Computed values

Compound; Symmetry; System; Method; Remark; Result
Ga5PAs2Sb2; I-4m2; (100) surface, 6.2 Å film; r2SCAN; -; conduction band minimum below the vacuum level 4.74 eV
Pd2AuSn; P4/mmm; neutral Au vacancy, 32-atom cell; r2SCAN; -; near-Fermi-level density of states (DOS, window half-width ≈ 0.4 eV) 0.464 states/eV per atom
BaAu2GaGe; P4/nmm; (100) surface, 4.6 Å film; HSE12s+SOC; doubtful: it includes the strain energy of another functional's geometry; surface energy per unit area 0.64 J/m²
YC; C2/m; neutral Y vacancy (5-fold site), 24-atom cell, C-rich; r2SCAN; -; defect formation energy 2.75 eV
In₂Ga₃BAs₆; #25; neutral As vacancy (site 2 of 6), 24-atom cell, from the pure elements; BEEF-vdW; doubtful: it includes the strain energy of another functional's geometry; defect formation energy 1.48 eV
Ba2NiTe4O10Cl2; P-1; N substituting for O (site 5 of 5), 1 in 20; DD-RSH-CAM; doubtful; calculated largest energy gap near the Fermi level 2.980 eV
FePt₂Ni; #123; Ta substituting for Pt, 1 in 16; PBEsol; -; "near-Fermi-level density of states (DOS, window half-width ≈ 0.4 eV) 0.955 states/eV per atom; spin polarization around the Fermi energy -48.74 %; net μ_spin per cell 33.55 μ_B; largest local spin magnetic moment μ_spin 3.121 μ_B"
Y₅S₇; #12; neutral S interstitial, 36-atom cell; PBEsol; -; near-Fermi-level density of states (DOS, window half-width ≈ 0.4 eV) 0.091 states/eV per atom
Ti₁₀Ga₃As₃; #189; neutral Ti interstitial, 48-atom cell, from the pure elements; r2SCAN-L; doubtful: it includes the strain energy of another functional's geometry; defect formation energy 2.70 eV
K₂Ag₂GeS₄; #70; (001) surface plane, 10.4 Å film; HSE12s; -; calculated energy gap 3.29 eV
RbK2OsO4; I-4m2; (100) surface, 9.5 Å film; r2SCAN; -; magnetic moment 0.12 μ_B/atom
Ba₃Be₃As₂PH₃; #146; -; PBEsol; -; CBM effective mass 1.41 m_0
Bi₃Sb₂Te₂; #12; (100) surface plane, 7.2 Å film; MVS; -; calculated energy gap 0.00 eV
FrOsF6; R-3; -; HSE06; -; "calculated largest energy gap near the Fermi level 3.709 eV; calculated electronic gap between occupied and empty levels 3.709 eV; largest local spin magnetic moment μ_spin 1.744 μ_B"
RbSnInCl6; P312; (11-20) surface, 7.0 Å film; optB88-vdW; -; conduction band minimum below the vacuum level 3.48 eV
Pt₂BiTe₃; #164; -; HISS; -; near-Fermi-level density of states (DOS, window half-width ≈ 0.4 eV) 0.289 states/eV per atom